Relaxed structures from a DFT study of HI adsorbed on Rh(111) precovered with 1.9 acac per nm²

They can include metastable forms and reference structures, such as a clean host or a free molecule. Learned potentials proposed many of the starting structures, and made any amorphous part.

A slab (C15H22IO6Rh100), relaxed in rev-vdW-DF2 with the first 50 atoms held:
144
Lattice="13.4753 0 0 -6.7377 11.67 0 0 0 25" pbc="T T F"
Rh 0 1.556 6
Rh 2.695 1.556 6
Rh 5.39 1.556 6
Rh 8.085 1.556 6
Rh 10.78 1.556 6
Rh -1.347 3.89 6
Rh 1.348 3.89 6
Rh 4.043 3.89 6
Rh 6.738 3.89 6
Rh 9.433 3.89 6
Rh -2.695 6.224 6
Rh 0 6.224 6
Rh 2.695 6.224 6
Rh 5.39 6.224 6
Rh 8.085 6.224 6
Rh -4.043 8.558 6
Rh -1.347 8.558 6
Rh 1.348 8.558 6
Rh 4.043 8.558 6
Rh 6.738 8.558 6
Rh -5.39 10.892 6
Rh -2.695 10.892 6
Rh 0 10.892 6
Rh 2.695 10.892 6
Rh 5.39 10.892 6
Rh 1.348 0.778 8.2
Rh 4.043 0.778 8.2
Rh 6.738 0.778 8.2
Rh 9.433 0.778 8.2
Rh 12.128 0.778 8.2
Rh 0 3.112 8.2
Rh 2.695 3.112 8.2
Rh 5.39 3.112 8.2
Rh 8.085 3.112 8.2
Rh 10.78 3.112 8.2
Rh -1.347 5.446 8.2
Rh 1.348 5.446 8.2
Rh 4.043 5.446 8.2
Rh 6.738 5.446 8.2
Rh 9.433 5.446 8.2
Rh -2.695 7.78 8.2
Rh 0 7.78 8.2
Rh 2.695 7.78 8.2
Rh 5.39 7.78 8.2
Rh 8.085 7.78 8.2
Rh -4.043 10.114 8.2
Rh -1.347 10.114 8.2
Rh 1.348 10.114 8.2
Rh 4.043 10.114 8.2
Rh 6.738 10.114 8.2
Rh 4.05 2.343 10.347
Rh -1.346 6.991 10.349
Rh -5.382 9.326 10.349
Rh 2.706 0.02 10.368
Rh 5.37 0.01 10.431
Rh 8.077 0.005 10.351
Rh 1.325 2.333 10.369
Rh 6.73 2.337 10.376
Rh 12.117 2.333 10.351
Rh 9.426 2.359 10.368
Rh 0.001 4.646 10.43
Rh 2.693 4.671 10.353
Rh 5.418 4.662 10.37
Rh 10.783 4.659 10.372
Rh 1.346 7.004 10.368
Rh 4.053 7.008 10.354
Rh 6.746 7.007 10.374
Rh 9.414 6.981 10.37
Rh -2.692 9.337 10.353
Rh 0.005 9.336 10.365
Rh 2.697 9.335 10.365
Rh 5.408 9.347 10.431
Rh -6.726 11.651 10.368
Rh 4.042 11.666 10.354
Rh 8.085 4.668 10.453
Rh 0.004 1.517 12.501
Rh 8.09 1.52 12.506
Rh 2.658 1.572 12.5
Rh -2.667 6.249 12.504
Rh 0.007 6.218 12.529
Rh 2.696 6.244 12.512
Rh 5.357 6.237 12.509
Rh -1.334 8.545 12.512
Rh 4.042 8.567 12.531
Rh -5.362 10.921 12.506
Rh -0.011 10.887 12.522
Rh 2.675 10.881 12.521
Rh 10.739 1.53 12.56
Rh 1.355 3.886 12.595
Rh 4.042 3.935 12.556
Rh 6.713 3.893 12.606
Rh 9.444 3.87 12.599
Rh 8.096 6.244 12.603
Rh -4.007 8.54 12.554
Rh 1.337 8.548 12.625
Rh -2.708 10.887 12.593
Rh 5.392 10.907 12.591
Rh 5.376 1.567 12.703
Rh -1.351 3.876 12.702
Rh 6.75 8.563 12.706
O 2.309 2.767 14.247
O -4.155 10.624 14.248
O 12.62 0.622 14.252
C 11.561 1.495 14.489
C 3.593 3.249 14.488
C -4.373 9.27 14.488
C 4.564 2.12 14.634
C -1.422 2.9 14.631
O 6.562 3.48 14.603
O 9.877 3.954 14.599
O 7.833 6.578 14.603
C 7.641 8.986 14.635
C 5.977 2.31 14.803
C -2.294 4.028 14.8
C 7.108 7.664 14.808
H 4.135 1.207 15.072
H 7.765 1.157 15.14
H -0.418 2.985 15.07
H 5.215 6.692 15.145
H 7.062 9.811 15.074
H -2.186 6.151 15.151
I 1.624 8.799 15.226
H 10.205 0.006 15.278
H 2.982 5.177 15.26
H -2.396 8.855 15.261
C 3.629 4.332 15.543
C -3.45 8.704 15.544
C 10.609 0.993 15.553
C 6.775 1.309 15.599
C -1.825 5.215 15.606
C 5.847 7.466 15.61
H 6.262 0.34 15.67
H 9.786 1.704 15.691
H 4.658 4.686 15.686
H -0.729 5.248 15.678
H -3.648 7.634 15.686
H 5.269 8.395 15.699
H 0.461 7.828 15.93
H 11.162 0.893 16.506
H 3.26 3.911 16.497
H -3.636 9.232 16.499
H 6.936 1.715 16.613
H -2.26 5.145 16.619
H 6.126 7.107 16.617

A slab (C15H22IO6Rh100), relaxed in rev-vdW-DF2 with the first 50 atoms held:
144
Lattice="13.4753 0 0 -6.7377 11.67 0 0 0 25" pbc="T T F"
Rh 0 1.556 6
Rh 2.695 1.556 6
Rh 5.39 1.556 6
Rh 8.085 1.556 6
Rh 10.78 1.556 6
Rh -1.347 3.89 6
Rh 1.348 3.89 6
Rh 4.043 3.89 6
Rh 6.738 3.89 6
Rh 9.433 3.89 6
Rh -2.695 6.224 6
Rh 0 6.224 6
Rh 2.695 6.224 6
Rh 5.39 6.224 6
Rh 8.085 6.224 6
Rh -4.043 8.558 6
Rh -1.347 8.558 6
Rh 1.348 8.558 6
Rh 4.043 8.558 6
Rh 6.738 8.558 6
Rh -5.39 10.892 6
Rh -2.695 10.892 6
Rh 0 10.892 6
Rh 2.695 10.892 6
Rh 5.39 10.892 6
Rh 1.348 0.778 8.2
Rh 4.043 0.778 8.2
Rh 6.738 0.778 8.2
Rh 9.433 0.778 8.2
Rh 12.128 0.778 8.2
Rh 0 3.112 8.2
Rh 2.695 3.112 8.2
Rh 5.39 3.112 8.2
Rh 8.085 3.112 8.2
Rh 10.78 3.112 8.2
Rh -1.347 5.446 8.2
Rh 1.348 5.446 8.2
Rh 4.043 5.446 8.2
Rh 6.738 5.446 8.2
Rh 9.433 5.446 8.2
Rh -2.695 7.78 8.2
Rh 0 7.78 8.2
Rh 2.695 7.78 8.2
Rh 5.39 7.78 8.2
Rh 8.085 7.78 8.2
Rh -4.043 10.114 8.2
Rh -1.347 10.114 8.2
Rh 1.348 10.114 8.2
Rh 4.043 10.114 8.2
Rh 6.738 10.114 8.2
Rh 6.736 2.343 10.347
Rh 10.775 4.659 10.347
Rh 6.747 7 10.349
Rh 0.021 0.007 10.418
Rh 2.677 0.015 10.419
Rh 5.38 0.015 10.372
Rh 8.087 0.02 10.368
Rh 10.789 0.012 10.364
Rh 1.345 2.312 10.419
Rh 4.038 2.336 10.357
Rh 9.422 2.328 10.384
Rh 12.129 2.326 10.355
Rh -0.009 4.652 10.371
Rh 2.703 4.654 10.363
Rh 5.392 4.68 10.385
Rh 8.086 4.667 10.405
Rh -4.03 6.992 10.384
Rh -1.364 6.992 10.366
Rh 1.35 7.003 10.361
Rh 4.063 6.99 10.367
Rh -5.383 9.339 10.356
Rh -2.71 9.338 10.364
Rh 0.002 9.333 10.358
Rh 2.695 9.338 10.363
Rh 5.411 9.336 10.372
Rh 1.344 3.914 12.514
Rh 6.747 3.922 12.525
Rh 9.401 3.882 12.531
Rh 0.028 6.243 12.497
Rh 2.693 6.222 12.51
Rh 8.108 6.199 12.527
Rh -1.352 8.561 12.511
Rh 4.01 8.576 12.504
Rh -2.676 10.887 12.514
Rh -0.004 10.855 12.5
Rh 2.695 10.893 12.517
Rh 5.372 10.878 12.514
Rh 5.425 1.52 12.581
Rh 8.062 1.525 12.615
Rh 10.784 1.518 12.584
Rh -0.021 1.561 12.626
Rh 2.708 1.571 12.632
Rh -1.331 3.94 12.579
Rh 4.005 3.904 12.591
Rh -2.659 6.221 12.619
Rh 5.376 6.259 12.62
Rh 6.687 8.547 12.586
Rh -4.015 8.585 12.581
Rh 1.34 8.555 12.614
Rh -5.388 10.874 12.636
C 5.4 2.81 14.387
C 11.038 3.28 14.388
C 7.824 7.919 14.383
C 6.097 1.535 14.649
O 7.431 1.546 14.59
O -0.702 1.579 14.569
C 11.473 1.882 14.634
O 3.065 2.143 14.575
C 3.972 3.122 14.64
H 9.945 3.447 14.567
H 6.085 3.68 14.558
C -1.663 4.51 14.646
O -2.321 5.673 14.593
O 5.708 6.801 14.595
H 8.232 6.889 14.552
C -4.662 8.997 14.634
O -5.053 10.273 14.573
C 6.372 7.958 14.654
I 1.476 8.596 15.247
H 0.22 5.319 15.283
H 4.725 9.16 15.312
H -0.823 11.173 15.306
H -2.716 9.415 15.449
H 4.407 0.47 15.503
H 9.597 1.254 15.546
H 0.08 3.543 15.511
H 2.634 4.598 15.457
H -3.186 7.684 15.548
H 6.326 9.946 15.529
H 4.127 11.658 15.451
C 5.503 0.492 15.562
C 10.676 1.058 15.62
C 3.654 4.224 15.626
C -0.46 4.497 15.556
H 4.364 5.06 15.553
C -3.55 8.718 15.621
C 5.781 8.995 15.575
H 0.012 7.983 15.738
H 5.806 0.726 16.599
H 11.018 1.308 16.642
H 3.699 3.802 16.647
H -0.805 4.67 16.592
H 5.815 8.603 16.608
H -3.937 8.893 16.642

A slab (C15H22IO6Rh100), relaxed in rev-vdW-DF2 with the first 50 atoms held:
144
Lattice="13.4753 0 0 -6.7377 11.67 0 0 0 25" pbc="T T F"
Rh 0 1.556 6
Rh 2.695 1.556 6
Rh 5.39 1.556 6
Rh 8.085 1.556 6
Rh 10.78 1.556 6
Rh -1.347 3.89 6
Rh 1.348 3.89 6
Rh 4.043 3.89 6
Rh 6.738 3.89 6
Rh 9.433 3.89 6
Rh -2.695 6.224 6
Rh 0 6.224 6
Rh 2.695 6.224 6
Rh 5.39 6.224 6
Rh 8.085 6.224 6
Rh -4.043 8.558 6
Rh -1.347 8.558 6
Rh 1.348 8.558 6
Rh 4.043 8.558 6
Rh 6.738 8.558 6
Rh -5.39 10.892 6
Rh -2.695 10.892 6
Rh 0 10.892 6
Rh 2.695 10.892 6
Rh 5.39 10.892 6
Rh 1.348 0.778 8.2
Rh 4.043 0.778 8.2
Rh 6.738 0.778 8.2
Rh 9.433 0.778 8.2
Rh 12.128 0.778 8.2
Rh 0 3.112 8.2
Rh 2.695 3.112 8.2
Rh 5.39 3.112 8.2
Rh 8.085 3.112 8.2
Rh 10.78 3.112 8.2
Rh -1.347 5.446 8.2
Rh 1.348 5.446 8.2
Rh 4.043 5.446 8.2
Rh 6.738 5.446 8.2
Rh 9.433 5.446 8.2
Rh -2.695 7.78 8.2
Rh 0 7.78 8.2
Rh 2.695 7.78 8.2
Rh 5.39 7.78 8.2
Rh 8.085 7.78 8.2
Rh -4.043 10.114 8.2
Rh -1.347 10.114 8.2
Rh 1.348 10.114 8.2
Rh 4.043 10.114 8.2
Rh 6.738 10.114 8.2
Rh 2.699 0.002 10.347
Rh 8.084 4.655 10.348
Rh 6.739 6.998 10.35
Rh -5.389 9.337 10.345
Rh 2.693 9.333 10.348
Rh 0.026 0.009 10.409
Rh 5.373 -0.001 10.403
Rh 10.791 0 10.357
Rh 1.339 2.337 10.38
Rh 4.046 2.344 10.367
Rh 6.731 2.312 10.361
Rh 9.456 2.321 10.377
Rh 12.129 2.327 10.366
Rh -2.696 4.68 10.377
Rh 0.004 4.671 10.35
Rh 2.725 4.676 10.419
Rh 5.391 4.668 10.358
Rh -1.359 7.005 10.376
Rh 1.357 6.997 10.361
Rh 4.061 7.03 10.437
Rh 9.419 6.973 10.397
Rh -2.696 9.327 10.353
Rh -0.024 9.315 10.389
Rh 5.396 9.348 10.351
Rh 1.357 11.65 10.382
Rh 2.681 1.591 12.496
Rh 8.097 1.555 12.507
Rh -1.343 3.914 12.506
Rh 1.339 3.903 12.525
Rh 6.765 3.868 12.534
Rh 9.433 3.875 12.505
Rh -0.003 6.21 12.506
Rh 1.296 8.547 12.521
Rh -4.07 8.553 12.522
Rh 6.735 8.589 12.493
Rh -2.703 10.945 12.544
Rh -0.015 10.88 12.516
Rh 0.008 1.573 12.594
Rh 5.417 1.552 12.577
Rh -2.733 6.212 12.589
Rh 2.685 6.216 12.597
Rh 8.044 6.218 12.586
Rh 5.404 6.293 12.554
Rh 4.029 8.623 12.609
Rh -5.362 10.896 12.592
Rh 2.624 10.878 12.552
Rh 5.417 10.896 12.558
Rh 10.781 1.566 12.691
Rh 4.068 3.881 12.715
Rh -1.376 8.549 12.72
O 6.589 5.88 14.281
O 3.551 10.104 14.281
O -3.935 10.567 14.265
C 6.422 4.514 14.49
C -3.749 9.207 14.481
C 4.635 10.947 14.508
O -0.338 1.661 14.623
O 5.226 1.772 14.605
O -2.598 6.473 14.633
C 10.927 0.698 14.652
C 4.977 4.166 14.663
C -2.304 8.87 14.657
C 11.847 1.782 14.846
C 4.483 2.831 14.839
C -1.876 7.526 14.917
H 9.938 0.813 15.118
I 2.826 7.2 15.086
H 7.715 8.778 15.139
H -1.711 9.663 15.135
H 2.664 1.72 15.201
H -1.655 3.924 15.169
H 8.433 4.273 15.221
H 4.395 4.952 15.155
H 5.762 9.34 15.385
H 7.36 2.858 15.517
C 7.413 3.955 15.488
H -0.181 6.371 15.537
C -4.727 8.609 15.467
C 3.215 2.58 15.618
C 11.433 3 15.632
H 2.553 3.457 15.631
H 8.91 7.528 15.566
C 5.566 10.406 15.569
H 6.514 10.96 15.583
H 10.343 3.081 15.727
C -0.724 7.275 15.847
H -0.039 8.129 15.902
H 2.108 5.995 16.023
H 7.179 4.353 16.494
H -4.59 9.095 16.452
H -1.595 2.922 16.639
H 5.08 10.501 16.559
H 3.492 2.318 16.655
H -1.142 7.088 16.853

A slab (C15H21O6Rh100), relaxed in rev-vdW-DF2 with the first 50 atoms held:
142
Lattice="13.4753 0 0 -6.7377 11.67 0 0 0 25" pbc="T T F"
Rh 0 1.556 6
Rh 2.695 1.556 6
Rh 5.39 1.556 6
Rh 8.085 1.556 6
Rh 10.78 1.556 6
Rh -1.347 3.89 6
Rh 1.348 3.89 6
Rh 4.043 3.89 6
Rh 6.738 3.89 6
Rh 9.433 3.89 6
Rh -2.695 6.224 6
Rh 0 6.224 6
Rh 2.695 6.224 6
Rh 5.39 6.224 6
Rh 8.085 6.224 6
Rh -4.043 8.558 6
Rh -1.347 8.558 6
Rh 1.348 8.558 6
Rh 4.043 8.558 6
Rh 6.738 8.558 6
Rh -5.39 10.892 6
Rh -2.695 10.892 6
Rh 0 10.892 6
Rh 2.695 10.892 6
Rh 5.39 10.892 6
Rh 1.348 0.778 8.2
Rh 4.043 0.778 8.2
Rh 6.738 0.778 8.2
Rh 9.433 0.778 8.2
Rh 12.128 0.778 8.2
Rh 0 3.112 8.2
Rh 2.695 3.112 8.2
Rh 5.39 3.112 8.2
Rh 8.085 3.112 8.2
Rh 10.78 3.112 8.2
Rh -1.347 5.446 8.2
Rh 1.348 5.446 8.2
Rh 4.043 5.446 8.2
Rh 6.738 5.446 8.2
Rh 9.433 5.446 8.2
Rh -2.695 7.78 8.2
Rh 0 7.78 8.2
Rh 2.695 7.78 8.2
Rh 5.39 7.78 8.2
Rh 8.085 7.78 8.2
Rh -4.043 10.114 8.2
Rh -1.347 10.114 8.2
Rh 1.348 10.114 8.2
Rh 4.043 10.114 8.2
Rh 6.738 10.114 8.2
Rh 4.05 2.344 10.347
Rh -5.381 9.326 10.35
Rh 2.706 0.019 10.368
Rh 5.367 0.013 10.431
Rh 8.077 0.007 10.352
Rh 1.326 2.333 10.37
Rh 6.73 2.338 10.376
Rh 12.116 2.332 10.351
Rh 9.426 2.36 10.368
Rh 0 4.643 10.431
Rh 2.693 4.667 10.355
Rh 5.418 4.662 10.37
Rh 10.782 4.659 10.373
Rh -1.349 6.99 10.352
Rh 1.346 6.995 10.354
Rh 4.055 7.006 10.355
Rh 6.746 7.007 10.374
Rh 9.414 6.981 10.371
Rh -2.695 9.337 10.353
Rh -0.003 9.341 10.352
Rh 2.702 9.336 10.354
Rh 5.411 9.349 10.431
Rh -6.726 11.651 10.368
Rh 4.044 11.668 10.354
Rh 8.085 4.668 10.453
Rh 0.003 1.517 12.502
Rh 8.089 1.515 12.506
Rh 2.659 1.572 12.501
Rh 0.019 6.232 12.534
Rh 5.354 6.24 12.51
Rh -2.662 6.25 12.505
Rh 2.688 6.26 12.519
Rh -1.314 8.548 12.517
Rh 1.347 8.557 12.534
Rh 4.027 8.569 12.534
Rh -5.362 10.92 12.506
Rh -0.004 10.872 12.528
Rh 2.667 10.864 12.518
Rh 10.737 1.528 12.559
Rh 1.356 3.89 12.595
Rh 4.041 3.938 12.557
Rh 6.712 3.892 12.604
Rh 9.444 3.868 12.597
Rh 8.095 6.245 12.602
Rh -4.003 8.538 12.555
Rh -2.704 10.885 12.594
Rh 5.389 10.905 12.589
Rh 5.377 1.565 12.7
Rh -1.35 3.877 12.699
Rh 6.75 8.563 12.702
O 12.619 0.624 14.249
O 2.311 2.765 14.245
O -4.155 10.621 14.247
C 11.559 1.493 14.49
C 3.594 3.247 14.489
C -4.376 9.268 14.489
C 4.566 2.119 14.632
C -1.428 2.9 14.631
O 6.562 3.481 14.6
O 9.869 3.946 14.594
O 7.826 6.579 14.6
C 7.638 8.987 14.633
C 5.978 2.31 14.802
C -2.302 4.026 14.8
C 7.102 7.666 14.805
H 4.138 1.206 15.07
H 7.768 1.161 15.139
H -0.424 2.989 15.069
H -2.21 6.15 15.145
H 7.059 9.812 15.069
H 5.218 6.681 15.151
H 2.976 5.171 15.266
H -2.399 8.845 15.265
H 3.465 11.666 15.268
C 10.604 0.983 15.545
C 3.628 4.329 15.545
C -3.454 8.7 15.545
C 6.777 1.31 15.596
C -1.838 5.218 15.598
C 5.839 7.471 15.603
H 6.267 0.339 15.665
H 9.779 1.693 15.684
H 4.655 4.685 15.688
H -0.743 5.265 15.665
H -3.657 7.631 15.688
H 5.248 8.395 15.669
H 11.153 0.882 16.5
H 3.262 3.904 16.498
H -3.639 9.229 16.498
H 6.936 1.714 16.611
H -2.266 5.147 16.614
H 6.115 7.138 16.619
